Calculated properties

formula & case & theory & remark & QCC C_Q for In-115 [MHz] & EFG asymmetry parameter η \\
\hline
amorphous InGaZnO4 of low density (5.24 g/cm³) & In atom (bonded to 5 O at 2.06 to 2.15 Å), defect-free, quenched sample 1 & DFT (r2SCAN) & such values missed their lab check, which had only other elements; a learned potential made the glass & 219 & 0.48 \\